Within r2SCAN+D4, Ga4(NH3)(NH2)Cl9 (P1) is found to have a density ρ of 2.65 g/cm³.

CaPd2B2C (I4/mmm) was studied in PBEsol, where its density ρ equals 6.32 g/cm³ and its electronic density of states at the Fermi level N(EF) equals 0.20 per eV per atom.